First-principles data

AgAuCl4 (C2/c), self-trapped hole | r2SCAN+rVV10 | E_ST 0.12 eV | level position above the VBM 0.49 eV | lattice distortion energy 0.37 eV | migration barrier 0.08 eV
Li2HPO3·H2O (No. 14), hole self-trapping | r2SCAN+rVV10 | E_ST 1.37 eV | level position above the VBM 3.87 eV | lattice distortion energy 2.50 eV | migration barrier 1.10 eV